First-principles data

compound  symmetry  case  theory  remark  result
3C-SiC  -  vanadium atom occupying a carbon lattice site, q = +3, V displaced from the lattice site on relaxation, similar to a vacancy–interstitial complex, without phonon–carrier scattering  r2SCAN + T-matrix and Boltzmann transport  this method missed its lab check on dopants that give free carriers; the defect's scattering is probably a little low; may not be converged in the phonon mesh  defect concentration for a 10% reduction in lattice thermal conductivity at 300 K 2.1e+18 cm⁻³; defect concentration for a 50% reduction in lattice thermal conductivity at 300 K 3.6e+19 cm⁻³
α-cristobalite SiO2 (101) with silanol number αOH = 4.9 nm⁻² (single silanols)  -  O atom (in C4H11O2Si; bonded to C and Si; accepting an H bond from O) of the adsorbed product of the step O-Si(nPr)(OMe)2* + H2O → O-Si(nPr)(OH)(OMe)* + MeOH (earlier: Si(nPr)(OMe)3 binds at O-H and loses OMe as MeOH), surface concentration Γ = 0.61 nm⁻²  r2SCAN ΔSCF on r2SCAN+rVV10 geometries  not checked against measurements; the product may have lower forms  core-level O 1s binding-energy shift (relative to O bonded to C and Si in gaseous Si(nPr)(OMe)3) 0.26 eV; initial-state part of the O 1s shift (relative to O bonded to C and Si in gaseous Si(nPr)(OMe)3) 1.00 eV; final-state (screening) part of the O 1s shift (relative to O bonded to C and Si in gaseous Si(nPr)(OMe)3) -0.74 eV
Al(C2H5)Cl* → AlCl* + C2H5* on Al/Sc-terminated Al3Sc(111)  -  -  rev-vdW-DF2  this method puts whole depositions too far uphill  reaction energy with each species adsorbed separately 0.33 eV
Lu2Ni12As7  P-6  r2SCAN structure  r2SCAN meta-GGA  -  G/A (ballistic) across (0001) 0.410 ×10¹⁵ S/m²; G/A (ballistic) across (10-10) 0.179 ×10¹⁵ S/m²; G/A (ballistic) across (11-20) 0.180 ×10¹⁵ S/m²; G/A (ballistic) across (10-11) 0.384 ×10¹⁵ S/m²
gas-phase dissociation Si(OH)2(OEt)⁻ → Si(OH)(OEt) + OH⁻  -  -  ωB97M-V//ωB97X-D3(BJ)  not checked against measurements  energy change on dissociation at 0 K 3.00 eV
tetragonal (P42/nmc) Hf0.5Zr0.5O2 co-doped with Gd on 6.25% and Si on 3.12% of the cation sites, with compensating vacancies on 1.56% of the O sites  -  zero external stress, random alloy modelled by one Zr15Hf14Gd2SiO63 SQS  DFT-LDA  the same calculation in r2SCAN+rVV10 missed its lab check  energy difference from the polar Pca2_1 phase, E − E(Pca2_1) -31.8 meV per formula unit
NH-precovered Mo(110) (10.7 NH per nm²) with adsorbed MoCl5  -  A = 1.12 nm²  r2SCAN+rVV10//rev-vdW-DF2  the same calculation in rev-vdW-DF2 missed its lab check on clean surfaces; the layer rearranges into a higher form than its reference, and a lower one may exist; an adsorbed state may be short-lived; it may split as it lands  weakening of adsorption relative to the clean surface (positive if weaker) 3.36 eV
reduced-density amorphous InGaZnO4 (ρ = 5.53 g cm⁻³)  -  O atom (bonded to 3 In; to 3 In and 1 Zn without the defect; 2.47 Å from the defect) at an O vacancy holding one H (charge -1; as H on metal; the missing O was bonded to 4 In; nearest metals In at 1.9 Å, In at 2.0 Å, In at 2.5 Å, In at 2.7 Å and Ga at 3.6 Å)  HSE06 on r2SCAN geometries  such values missed their lab check; a learned potential made the glass; metals trap two of the electrons, and in HSE06 such forms are almost never as stable as charge +1; includes a lasting rearrangement of the glass  nuclear quadrupole coupling constant C_Q of ¹⁷O -4.64 MHz
Si–Si hydrolysis of SiH(SiH3)2-SiH3 (silicon cluster model, aqueous, H3PO4-assisted)  -  3 additional explicit water molecules, 1 M etchant, associative mechanism  ωB97M-V/SMD//B3LYP-D4  this method missed its lab check; the change with temperature is unreliable  Gibbs free energy barrier at 80 °C (largest rise from the reactants or any preceding minimum) 172.8 kJ/mol; common logarithm of the transition-state theory (TST) rate per bond per second in 1 molar etchant at 80 °C -12.7; Gibbs free energy barrier at 160 °C (largest rise from the reactants or any preceding minimum) 189.0 kJ/mol; common logarithm of the transition-state theory (TST) rate per bond per second in 1 molar etchant at 160 °C -9.8
reaction CF2Br2(g) + e⁻ → CF2Br⁻(g) + Br(g)  -  -  B2GP-PLYP-D3(BJ)//ωB97X-D3(BJ)  not checked against measurements  0 K thermochemical threshold energy 0.45 eV
the reaction CNH* → NH* + C* on Si-terminated ZrSi2(021) (axes c < a < b)  -  -  optB88-vdW//rev-vdW-DF2  the same calculation in rev-vdW-DF2 missed its lab check  barrier height from the adsorbed reactant to the transition state 0.81 eV
Rh2Si  Pnma  silicon self-interstitial, Si-Si dumbbell interstitial at an Si site, most stable configuration found  r2SCAN + dilute-defect thermodynamics  not checked against measurements  effective formation energy at 300 °C in the stoichiometric crystal 4.18 eV; E_f^eff (300 °C, 0.2 at.% excess Rh) 5.13 eV; E_f^eff (300 °C, 0.2 at.% excess Si) 2.36 eV
NaTl-type LiIn  -  DFT-r2SCAN optimised crystal structure  HSE06 + Boltzmann transport with a constant relaxation time  the same calculation in r2SCAN missed its lab check on Hall coefficients for a constant mean free path; the lattice has imaginary phonons at 295 K in one or more functionals; the mean Hall coefficient's sign depends on the scattering that is assumed  295 K ordinary Hall coeff. (low field, − for electrons, + for holes) 41.7 ×10⁻¹⁰ m³/C
CuS2  Pnnm  -  r2SCAN + SOC  not checked against measurements  G/A (ballistic) across (001) 0.583 ×10¹⁵ S/m²; G/A (ballistic) across (100) 0.710 ×10¹⁵ S/m²; G/A (ballistic) across (010) 0.491 ×10¹⁵ S/m²; G/A (ballistic) across (110) 0.663 ×10¹⁵ S/m²; G/A (ballistic) across (101) 0.614 ×10¹⁵ S/m²; G/A (ballistic) across (011) 0.582 ×10¹⁵ S/m²
N-doped tetragonal (P42/nmc) Hf0.5Zr0.5O2 with N on 9.38% of anion sites and charge-compensating O vacancies on 4.69% of O sites  -  zero external stress, random alloy modelled by one Hf16Zr16O55N6 SQS  r2SCAN meta-GGA  the same calculation in r2SCAN+rVV10 missed its lab check  tr(ε^S)/3 (static, relative) 39.1; smallest principal component of the clamped static dielectric tensor 22.9; intermediate principal value of the clamped static dielectric tensor 38.5; ε_max^S (static, largest principal value) 55.8
dissociative electron attachment to gas-phase SnO(OH) producing SnO⁻ and OH  -  -  PBE0-D3(BJ)//ωB97X-D3(BJ)  not checked against measurements  0 K thermochemical threshold energy 1.27 eV
a-In-Ga-O (cation ratio In:Ga = 3:1)  -  In atom (bonded to 6 O; 3.73 Å from the defect) at an O vacancy holding one H (charge +1; as H on metal; the missing O was bonded to 3 In; nearest metals In at 2.0 Å, In at 2.1 Å, In at 2.2 Å, In at 3.7 Å and In at 3.7 Å)  LAK on r2SCAN geometries  such values missed their lab check, which had only other elements; a learned potential made the glass  C_Q (e²qQ/h) of ¹¹⁵In 175 MHz
Cl impurity at the Σ5 (310)[001] symmetric tilt grain boundary in face-centered cubic Ir  -  one impurity atom per 0.94 nm²  r2SCAN meta-GGA  only its sign was checked against measurements  ΔW_sep per solute atom (Rice-Wang), as-cleaved solute site, negative for embrittlement -4.02 eV; areal change in separation energy caused by the solute, with no solute rearrangement to other sites on the fracture surface -0.69 J/m²
Zn at the Cu Σ3 (112)[1-10] symmetric tilt GB (fcc)  -  one impurity atom per 0.63 nm²  r2SCAN meta-GGA  not checked against measurements  segregation energy to the free surface, referenced to a substitutional solute in bulk Cu, most favourable site on either fracture surface (negative favours segregation) -0.30 eV
β-phase Si3N4(0001) with surface group densities of 6.0 nm⁻² (NH2) and 6.0 nm⁻² (NH)  -  reaction N-H* + SiH(NMe2)3 → N-Si(NMe2)3* + H2 (first ligand exchange), surface supercell of 1.50 nm²  RPBE//r2SCAN+rVV10  not checked against measurements  pre-reaction adsorption energy, negative when bound 0.44 eV; energy of reaction between isolated reactants and isolated products 0.89 eV; energy of the adsorbed products relative to the separated reactants, before desorption 1.73 eV
AbC AcB-stacked antiparallel bilayer SnS2  -  under 8 GPa of vertical compressive stress, atomic planes lettered upward, capitals mark anions  optB86b-vdW  not checked against measurements  E_VBM − E_vac (top side) -6.450 eV; E_CBM − E_vac (top side) -5.388 eV
P21/c-phase ZrO2 with 6.25% of cation sites La, 3.12% of cation sites Ge and 1.56% of O sites vacant to compensate charge  -  zero external stress, random alloy modelled by one Zr29La2GeO63 SQS  r2SCAN+rVV10  -  tr(ε^S)/3 (static, relative) 20.6; smallest principal component of the clamped static dielectric tensor 17.0; intermediate principal value of the clamped static dielectric tensor 21.5; ε_max^S (static, largest principal value) 23.3
short-circuited metal-ferroelectric-metal capacitor of P4mm KNbO3(001) with SrO-terminated SrRuO3(001) as the metal  -  17 cation planes thick, ending in NbO2, cubic perovskite SrRuO3 strained to fit the film, abrupt single-domain model, at the interface that the polarization points toward  r2SCAN+rVV10  not checked against measurements  vertical distance between the outermost film cations and the electrode's surface plane 2.04 Å; vertical buckling in the electrode's terminating layer at the interface 0.23 Å; net Bader charge on the half of the electrode adjacent to the interface -0.18 e/nm²; avg. Bader charge, outermost film O -1.28 e; furthest extent of the film's oxygen beyond its last cation layer towards the electrode 0.01 Å
N on O's site near the interface of amorphous SiO2 on amorphous InGaZnO4 (model 2)  -  distance from interface 1 into the amorphous SiO2: 1.8 Å  TASK  one site in one model; the same calculation in HSE06 missed its lab check  thermodynamic charge-state transition energy (+2/+1) measured from the valence band top of amorphous InGaZnO4 0.00 eV; thermodynamic charge-state transition energy (+1/0) measured from the valence band top of amorphous InGaZnO4 0.36 eV; thermodynamic charge-state transition energy (0/-1) measured from the valence band top of amorphous InGaZnO4 1.62 eV